Simulation summary

[WC] Hf2Zr4TiNbO16 [Imm2] (remark: doubtful: it includes the strain energy of another functional's geometry): ΔE_mix vs. Cmm2 HfZr2TiO8 and Cmm2 HfZr2NbO8 = -4.222 meV per atom